Q: What does transition-state theory on optB88-vdW//r²SCAN+rVV10 give for MoCl5 adsorbed on a full inhibitor layer of isopropanol (bound by iPrOH → C3H7O* + ½ H2; 3.9 per nm²), less one molecule per cell, on bare (110) face of molybdenum (in-plane cell area 1.54 nm², pressure of the gas 10 Pa) (remark: not checked against measurements; the inhibitors move aside, over an unknown barrier; with estimated vibrations)?
A: The lg θ_eq for molecular adsorption at 400 °C, with no reactions considered is 0.0.

Task: estimate the CCSD(T)//ωB97X-D3(BJ) result for the gas-phase proton-transfer reaction Al(CH3)2Cl + HCOOH → Al(HCOO)(CH3)Cl + CH4.
Answer: 298 K reaction enthalpy -206.9 kJ/mol

Task: estimate the optB88-vdW//rev-vdW-DF2 result for the dissociation of adsorbed SiHCl into adsorbed SiCl and H on the Co/Si-terminated CoSi(100) surface (remark: the same calculation in rev-vdW-DF2 missed its lab check).
Answer: E_a from the adsorbed reactant 0.28 eV

Q: What does HSE06 hybrid DFT give for germanium on the nitrogen site in β-N4Si3 (space group P63/m) (N site, CN = 3 (Si), d_avg = 1.73 Å, M = 1 μB (q = +2), 0 μB (q = +1)) (remark: one charge is never the lowest (negative U); such energies were too low in their lab check)?
A: The vertical luminescence energy for conduction-band electron capture, initial defect charge +2 is 4.60 eV and the Franck-Condon photoionization energy for hole release from charge +2 is 1.16 eV.

Q: What does RPBE give for CaNi2Si2 (space group I4/mmm) (remark: not checked against measurements)?
A: The ρλ along the a axis at constant λ is 9.10 ×10⁻¹⁶ Ω m², the c-axis ρ₀λ figure of merit in the constant-mean-free-path approximation is 11.3 ×10⁻¹⁶ Ω m² and the product of bulk resistivity and electron mean free path, averaged over current directions, with constant mean free path is 9.73 ×10⁻¹⁶ Ω m².

Q: What does r2SCAN meta-GGA give for (111) cleavage with H occupying interstitial sites on the fracture plane in Ge (space group Fd-3m) (H coverage 3.58 atoms nm⁻² or 1 per 2 primitive 1×1 cells, no net cell charge, cleavage through a 2.46 Å interlayer gap)?
A: The unrelaxed E_sep (opening δ = 0.25 Å) is 0.120 J/m^2, the unrelaxed E_sep (opening δ = 0.45 Å) is 0.299 J/m^2, the unrelaxed E_sep (opening δ = 0.65 Å) is 0.485 J/m^2, the unrelaxed E_sep (opening δ = 0.9 Å) is 0.692 J/m^2, the unrelaxed E_sep (opening δ = 1.4 Å) is 0.994 J/m^2 and the unrelaxed E_sep (opening δ = 2.2 Å) is 1.201 J/m^2.

Q: What does PBE0-D3(BJ)/SMD//B3LYP-D4 with no outer waters and a literature proton hydration energy give for the reaction of [SbCl2(OH)(H2O)] with H⁺ and Cl⁻ in water to give [SbCl3(H2O)] and H2O (remark: not checked against measurements, and ωB97M-V/SMD's mean absolute error on binding constants is 8.1 log units)?
A: The log10 equilibrium constant (25 °C) is 8.2.

Q: What does r²SCAN+rVV10 give for the reaction O-WF5* + AlHMe2 → O-WHF4* + AlMe2F (ligand swap with a co-reactant; following O-H* + WF6 → O-WF5* + HF; the grafted W is bonded to one O of the surface) on alpha-cristobalite SiO2 (101) surface, single silanol coverage 4.9 /nm² (in-plane supercell area 1.63 nm²) (remark: not checked against measurements)?
A: The activation barrier from the adsorbed state is 0.60 eV, the apparent activation energy (TS relative to the separated reactants) is -0.79 eV, the E_b,rev referenced to the adsorbed products is 1.14 eV and the E_a,overall incl. desorption (largest energy increase from any state to a later one) is 1.65 eV.

Q: What does LAK on r²SCAN geometries give for an In atom (bonded to 5 O; 2.12 Å from the defect) at an O vacancy holding one H (charge +1; as H on metal; the missing O was bonded to 3 In and 1 Ga; nearest metals In at 1.9 Å, In at 2.1 Å, Ga at 2.4 Å, In at 2.4 Å and Ga at 3.3 Å) in InGaZnO4 with an amorphous structure (remark: such values missed their lab check, which had only other elements; a learned potential made the glass; includes a lasting rearrangement of the glass; the sign means little, as η is near 1)?
A: The C_Q (e²qQ/h) of ¹¹⁵In is 173 MHz.

Task: estimate the PBEsol + Kubo-Greenwood result for randomly placed N vacancies in TiN (space group Fm-3m) (12.0 per 100 lattice sites, or 24% of the N sites, atoms at rest, averaged over directions) (remark: not checked against measurements).
Answer: residual (zero-temperature) resistivity 140 μΩ·cm and concentration-normalised residual resistivity of the defects 12 μΩ cm per % of sites

Q: What does ωB97M-V without VV10//ωB97X-D3(BJ) give for gaseous SeCl4 (name: selenium tetrachloride) (remark: not checked against measurements)?
A: The α_iso (static, electronic) is 14.9 Å^3.

Task: estimate the RPBE//r²SCAN+rVV10 result for the etch step Cl2(g) → Cl (held as an anion, near the surface but with no covalent bond to it) + Cl (on its neighbour Si and a further Si), with the surface's Si-Si parted (the first reaction of Cl2 near the Si-Si back bond of (*Si)3SiCl) on Si(111) capped by a monolayer of Cl, one on each topmost Si (1.15 nm² slab cell) (remark: r2SCAN+rVV10 missed its lab check on barriers; another bond may react more easily).
Answer: intrinsic activation energy (relative to the adsorbed reactant) 2.34 eV, energy of the transition state relative to the isolated reactants 2.41 eV, reverse activation barrier, E_a,rev 0.11 eV and overall barrier (largest rise from any state to a later one) 2.41 eV

Task: estimate the r2SCAN meta-GGA result for an O atom (bonded to 1 Ga and 3 Zn at 1.90 to 2.24 Å) in amorphous gallium zinc oxide with an atomic Ga:Zn ratio of 1:2 (defect-free quenched configuration #2) (remark: such values missed their lab check; a learned potential made the glass).
Answer: ¹⁷O quadrupolar coupling constant C_Q -2.61 MHz and EFG asymmetry parameter η 0.57

Q: What does HSE06 hybrid DFT give for the zirconium self-interstitial in monoclinic O2Zr (space group P21/c) (charge +1, spin 1/2, about C1 symmetry, nucleus: Zr with 7 O at 2.05 to 2.28 Å, 5.32 Å from the atom with the most spin)?
A: The site spin magnetisation (Voronoi-cell integration) is 0.005 electrons, the s-orbital spin population in the atom's PAW sphere is 0.001 electrons and the d-orbital spin population in the atom's PAW sphere is 0.004 electrons.

Q: What does LAK give for Lu2Ni3Si5 (space group Ibam) (r2SCAN structure, axes c < a < b)?
A: The ballistic conductance per unit area across the (111) plane is 0.343 ×10¹⁵ S/m².

Q: What does ωB97M-V//r²SCAN+rVV10 give for iPrOH adsorbed on fluorinated monoclinic HfO2(-111), with 18.3 F per nm² (not dissociated, surface concentration 0.76E14 cm-2) (remark: not checked against measurements; the surface is metastable, as it has a lower form; a bond of the surface opens)?
A: The energy of adsorption, negative when adsorption is favorable is -1.55 eV.